{"compound": "Ir2MnW", "space_group": "Pmma", "method": "r2SCAN", "modulus of elasticity in shear [GPa]": 125, "Young's modulus [GPa]": 323}